DFT results

Crystal & Space group & Case & Functional & Remark & Result \\
\hline
a 2-atom W cluster on α-cristobalite SiO2(101) with 4.9 Si-CH3 per nm² & - & lowest form found, unreacted with the surface & HSE06+D3(BJ)//r²SCAN+rVV10 & the same calculation in r2SCAN+rVV10 missed its lab check; rests on an intact structure that is metastable against reacting with the surface & binding energy per atom against isolated adatoms (positive if bound) 1.72 eV; energy to detach one atom as an isolated adatom 3.44 eV \\
cubic Y2O3 & Ia-3 & interstitial Mo, in the growth that favours it most, with chemical potentials relative to the elements of 0 eV for Mo & r²SCAN with HSE06 band edges & a lower state may be missing; an unsure finite-size correction; not checked against measurements & formation energy with Fermi level at valence band top (charge +6) -8.68 eV; formation energy with Fermi level at valence band top (charge +5) -7.77 eV; formation energy with Fermi level at valence band top (charge +4) -6.46 eV; formation energy with Fermi level at valence band top (charge +3) -5.07 eV; formation energy with Fermi level in mid gap 3.42 eV \\
COOH(a) → CO$_{2}$(a) + H(a) on the Si-terminated (10$\bar{1}$2) face of TaSi$_{2}$ & - & - & harmonic transition-state theory on optB88-vdW//rev-vdW-DF2 & the same calculation in rev-vdW-DF2 missed its lab check on barriers & log10 of the forward rate constant in s⁻¹ (200 °C) 7.3; log10 of the forward rate constant in s⁻¹ (300 °C) 8.3; log10 of the forward rate constant in s⁻¹ (400 °C) 9.0 \\
amorphous MoO$_{3}$, OH coverage 4.1 nm⁻² (native MoOx model) & - & inhibitor layer of 3-hexyne (bound by hexyne + H* → C6H11*), surface cell area 1.46 nm² & r²SCAN+rVV10 & this method missed its lab check on layers' densities and losses; one patch of a glass that a learned potential made & reaction energy per added molecule (from 0 to 0.7 per nm²) -1.92 eV; reaction energy per added molecule (from 0.7 to 1.4 per nm²) -1.69 eV; reaction energy per added molecule (from 1.4 to 2 per nm²) -1.72 eV; reaction energy per added molecule (from 2 to 2.7 per nm²) -1.59 eV; reaction energy per added molecule (from 2.7 to 3.4 per nm²) -0.85 eV \\
the gas-phase reaction Ga(mmp) → Ga + mmp & - & mmp: 1-methoxy-2-methyl-2-propoxo & a collision-limit estimate on CCSD(T)//PBE0-D3(BJ) & not checked against measurements & log10 of an upper bound on the high-pressure rate constant in s⁻¹ (200 °C) -30.9; log10 of an upper bound on the high-pressure rate constant in s⁻¹ (300 °C) -22.5; log10 of an upper bound on the high-pressure rate constant in s⁻¹ (400 °C) -16.6 \\
surface reaction MoO$_{2}$(ad) → MoO(ad) + O(ad) on the Si termination of tetragonal MoSi$_{2}$(112) in the presence of preadsorbed Si (16.9 atoms per nm²) & - & supercell area of 1.24 nm² & RPBE//rev-vdW-DF2 & the surface itself rearranges; the layer rearranges into a lower form than its reference; the layer has a lower arrangement that the search missed; the barrier may be far too high, as the path may not begin at the reactant's lowest pose; counts from the reactant's rearranged layer; no saddle was found on the path & energy of the proposed path's top above the adsorbed reactant 1.33 eV; energy of the proposed path's top above the separately adsorbed products 1.59 eV \\
β-trisilicon tetranitride & - & O$_\text{N}$ defect, charge -2, spin 1/2, on the N site with 3 Si at a mean 1.74 Å, about C1 symmetry, nucleus: N with 3 Si at 1.73 to 1.78 Å, 1.78 Å from the atom with the most spin & r²SCAN on HSE06 geometries & this charge is never the stable one; in a test radical the isotropic part was over 25% off the all-electron value & isotropic ¹⁴N hyperfine coupling a 44.0 MHz; axial ¹⁴N hyperfine coupling b (A∥ = a + 2b) 2.07 MHz \\
isolated neutral Al–Cs atom pair & - & lowest electronic state found, relative to the separated-atom limit & scalar-relativistic LDA & not checked against measurements & interaction energy (1.2 Å apart) 69.05 eV; interaction energy (1.3 Å apart) 49.43 eV; interaction energy (1.4 Å apart) 35.15 eV; interaction energy (1.5 Å apart) 24.84 eV; interaction energy (1.6 Å apart) 17.49 eV; interaction energy (1.8 Å apart) 8.592 eV \\
gas-phase oxidative addition Ir(Me-amd)(CO)2 + H2 → IrH2(Me-amd)(CO)2 & - & Me-amd: N,N'-dimethylacetamidinate & PW6B95-D3(BJ)//ωB97X-D3(BJ) & the same calculation in ωB97M-V missed its lab check on transition metals' reaction enthalpies & reaction enthalpy at 298 K -8.9 kJ/mol \\
a shorted capacitor of tetragonal (P4mm) BaTiO3 (001) between Ru-ended RuAl(001) electrodes & - & 16 cation planes thick, ending in TiO2 below and BaO above, CsCl-type RuAl strained to fit the film, abrupt single-domain model & PBEsol on r²SCAN+rVV10 geometries & not checked against measurements; the electrode is strained by up to 5.9%; carriers spilled into the film in r2SCAN+rVV10, so barriers and fields reflect a pinned band edge, not the interface; such voltages were far off in lab checks, mostly with the wrong sign & built-in voltage (top electron barrier minus bottom, at zero displacement field) -0.39 V \\
the gas-phase dissociation Si(SiMe3)Cl3⁺ → Si(SiMe3)Cl2 + Cl⁺ & - & - & ωB97M-V//ωB97X-D3(BJ) & not checked against measurements & dissociation energy at 0 K 8.78 eV \\
an isolated pair of neutral Re and Pt atoms & - & lowest electronic state found, spin-unrestricted & scalar-relativistic r²SCAN & - & expectation value of S² (0.45 Å apart) 0.75; expectation value of S² (0.5 Å apart) 3.76; expectation value of S² (0.6 Å apart) 3.76; expectation value of S² (0.7 Å apart) 8.76; expectation value of S² (0.8 Å apart) 8.76; expectation value of S² (0.9 Å apart) 8.76 \\
NbRh$_{3}$ & P6$_{3}$/mmc & (11$\bar{2}$0) single crystal, in-plane transport perpendicular to [0001], fully diffuse surface scattering (p = 0) & r²SCAN + a Boltzmann size-effect model & not checked against measurements; its bulk resistivity comes from a calculation that missed its lab check & square-wire resistivity at 295 K (5 nm wide) 28.1 μΩ cm; square-wire resistivity at 295 K (10 nm wide) 20.1 μΩ cm; square-wire resistivity at 295 K (20 nm wide) 15.7 μΩ cm \\
Si(100)-(2×1), with one OH and one H on each dimer, and every OH on the same side of the row & - & Xe atom (no bond to the surface) of reacted XeF2 (split into Xe (with no bond to the surface) and 2 × F (on Si)), coverage 0.85 per nm² & r²SCAN ΔSCF on r²SCAN+rVV10 geometries & its lab check passed, but had no case like this; other products may be lower & core-level Xe 3d5/2 binding energy (from the vacuum level of the adsorbate-free surface, calibrated to one measured line) 674.86 eV \\
one fluorine atom incorporated on the nickel sublattice of NiAl at 4.2 Å below the Al/Ni-terminated (110) face & - & - & RPBE on rescaled rev-vdW-DF2 geometries & the same calculation in rev-vdW-DF2 missed its lab check on pure metals & substitution energy (F taken from gaseous HF minus ½ H2, Ni returned to ferromagnetic solid Ni) 2.09 eV \\
(20$\bar{2}$5) twin grain boundary in WC-structured TaN & - & - & LAK + Landauer transport & the same calculation in r2SCAN missed its lab check on pure metals' clean boundaries; sensitive to the cell, as the crystal has few channels & specific resistance 103 fΩ m²; mean electron reflection probability 67.6 %; Landauer conductance per area 0.006547 ×10¹⁵ S/m² \\